crystal & space group & case & theory & remark & formation energy from the elements [eV atom⁻¹] \\
\hline
ZrHf2N & P4/nmm & - & vdW-DF2 & - & -0.85 \\
VGaMg$_2$O$_6$ & #146 & - & DFT (PBEsol) & - & -2.46 \\
Mg3Hg4Se7 & R3m & R3m order with 14% unlike pairs & HSE06 hybrid DFT & - & -0.78 \\
Ag2TiWO6 & R3 & - & RPA@r2SCAN & - & -1.88 \\
Pt$_2$CoMgB & #123 & - & PET-OMat-S (machine-learned potential) & - & -0.41 \\
CuGa2Te4 & I-42m & started as Fmm2 & r2SCAN+SOC & - & -0.31 \\
Sc3Ni2Si4 & C2/m & - & DFT (PBEsol) & - & -0.89 \\
SnGe$_2$O$_6$ & #162 & - & MACE-MPA-0 (machine-learned potential) & - & -1.78 \\
Al$_5$Sr$_4$Si & #38 & - & HSE06 hybrid DFT & - & -0.28 \\
MgNi4Zn3 & P4/mmm & - & r2SCAN+rVV10 & doubtful: it includes the strain energy of another functional's geometry & -0.23 \\
PbZn$_2$Se$_4$ & #82 & - & DFT (PBEsol) & - & -0.38 \\
Cu$_2$NaAsSe$_4$ & #111 & - & r2SCAN meta-GGA & - & -0.23 \\